DFT results

When S substituting for Co at the Σ3 (112)[1-10] symmetric tilt grain boundary in fluorite CoSi2 (0.96 solute atoms per nm²) is calculated with r²SCAN (remark: not checked against measurements), the segregation energy relative to the equivalent site in bulk CoSi$_{2}$ (negative if bound), most stable site is -0.54 eV.

When a substitutional S atom next to a substitutional Sn atom in c-Si (net spin 1 μB at charge +1 and 0 μB at charge 0) is calculated with HSE06 (remark: from an extrapolated curve; such barriers missed their lab check, and real ones can be far lower), the classical thermal barrier for electron capture from the 1D configuration-coordinate model, starting charge state +1 is 0.73 eV.

We ran r²SCAN on a Nb substitutional on Zn in B4 ZnO (charge +3, atom: O with 1 Nb at 1.89 Å and 3 Zn at 2.09 to 2.22 Å, 1.9 Å from the defect) and found that its QTAIM atomic charge of O in the ground state is -1.21 e and its change in O Bader charge relative to the perfect crystal is 0.06 e.

When the surface step SiCl* + H* → HCl* + Si* over Co/Si-terminated CoSi(100) is calculated with harmonic transition-state theory on RPBE//rev-vdW-DF2, the log10 of the forward reaction rate per site in s⁻¹ at unit coverages and 200 °C is 2.5, the log10 of the forward reaction rate per site in s⁻¹ at unit coverages and 300 °C is 4.4, the log10 of the forward reaction rate per site in s⁻¹ at unit coverages and 400 °C is 5.7 and the log10 k$_{b}$ (s⁻¹ per site, unit coverages) at 300 °C is 11.1.

We ran optB88-vdW//rev-vdW-DF2 on the reaction tmeda* → CH3N(CH3)CH2CHN(CH3)CH3* + H* on Ni/Si-terminated NiSi(010) (axes b < a < c) (tmeda: tetramethylethylenediamine) (remark: the same calculation in rev-vdW-DF2 missed its lab check) and found that its reaction barrier measured from the adsorbed reactant is 1.08 eV and its TS energy vs. gas-phase reactant is -0.49 eV.

We ran RPBE ΔSCF on r²SCAN+rVV10 geometries on an N atom (bonded to H and 2 C) of gaseous di-sec-butylamine (HNsBu2) (isolated molecule) and found that its E$_{B}$(N 1s) (E$_{vac}$ = 0, calibrated to one experimental line) is 403.92 eV and its N 1s CLS relative to N coordinated to 3 H in an isolated NH$_{3}$ molecule is -1.60 eV.

When CH$_{2}$NH/IrSi(011), Si-terminated, axes b < a < c is calculated with RPBE//rev-vdW-DF2 (remark: the same calculation in rev-vdW-DF2 missed its lab check on binding energies), the adsorption Gibbs free energy ΔG$_{ads}$(T, p) at T = 200 °C and p = 10 Pa, harmonic approximation is 0.42 eV, the adsorption Gibbs free energy ΔG$_{ads}$(T, p) at T = 300 °C and p = 10 Pa, harmonic approximation is 0.70 eV and the adsorption Gibbs free energy ΔG$_{ads}$(T, p) at T = 400 °C and p = 10 Pa, harmonic approximation is 0.97 eV.

We ran r²SCAN+SOC on YCu$_{2}$Ge$_{2}$ in I4/mmm, #139 (r2SCAN structure) and found that its ⟨v$_{F}$⟩ is 8.36 ×10⁵ m/s.

We ran ωB97X-D3(BJ) on gaseous GeI⁻ (triplet, anion of: iodogermylidyne radical) and found that its energy of zero-point vibrations is 0.012 eV and its vibrational wavenumber in the harmonic approximation is 187 cm⁻¹.

When a Zn-on-In antisite in InGaZnO$_{4}$ in P2/m, #10 (Ga and Zn ordered in rows, charge +1, spin 1, on the In site with 6 O at a mean 2.19 Å, about Cs symmetry, nucleus: Ga with 5 O at 1.87 to 2.16 Å, 3.92 Å from the atom with the most spin) is calculated with DD-PBE0 on HSE06 geometries, the nuclear quadrupole coupling constant (NQCC) of gallium-69 is -7.99 MHz and the ∫(ρ↑ − ρ↓) dV over the atom's Voronoi cell is -0.002 electrons.

We ran HSE06 on V_O + 2 H near the a-HfO$_{2}$/a-In$_{3}$GaZn$_{2}$O$_{8}$ interface (0.0 Å into the amorphous HfO2 from interface 2) (remark: one site in one model; includes a wider rearrangement of the stack; a lower structure may be missing; the passivant doesn't stay bonded at the defect; a nearby site is lower; a lower state of another sort isn't counted; not checked against measurements) and found that its passivation reaction energy referenced to H$_{2}$ molecules, with the Fermi level at mid-gap of amorphous In$_{3}$GaZn$_{2}$O$_{8}$ (negative = exothermic) is -2.95 eV.

We ran r²SCAN on Ru in P6$_{3}$/mmc, #194 (in compression along [10-10], other stresses relaxed) (remark: past the first instability in r2SCAN) and found that its Ru–Ru distance for the most elongated neighbor pair under 11% compressive strain is 2.870 Å, its Ru–Ru distance for the most elongated neighbor pair under 12% compressive strain is 2.916 Å, its Ru–Ru distance for the most elongated neighbor pair under 12.2% compressive strain is 2.931 Å, its Ru–Ru distance for the most elongated neighbor pair under 12.5% compressive strain is 2.955 Å and its Ru–Ru distance for the most elongated neighbor pair under 12.8% compressive strain is 2.966 Å.